- N on O's site in amorphous InGaZnO4, at an O site originally bonded to In at 2.05 Å, In at 2.06 Å, In at 2.12 Å: DFT-HSE06 (remark: a learned potential made the glass; not checked against measurements, and a related check on crystals missed; the RPA puts such levels lower in energy; one site in one model; includes a lasting rearrangement of the glass) (+/-) defect level below the bottom of the conduction band 0.89 eV
- amorphous SiO$_{2}$ surface with an OH density of 4.1 nm⁻², reaction [C2H3O2]* + Ru(acac)3 → acac* + [C2H3O2]Ru(acac)2 (Ru(acac)3 = tris(acetylacetonato)ruthenium) at a full inhibitor layer of acetic acid (bound by AcOH + OH* → C2H3O2* + H2O; 3.4 per nm²), less one molecule per cell,, 1.45 nm² cell, gas at 10 Pa: transition-state theory on r²SCAN+rVV10 (remark: not checked against measurements; crowded by its periodic images; one patch of a glass that a learned potential made; the slab has a lower form; with estimated vibrations) base-10 logarithm of the Arrhenius A factor for reaction from the adsorbed precursor state in s⁻¹ at 250 °C 10.5, log10[k(250 °C)/s⁻¹] for the adsorbed precursor state reacting -11.6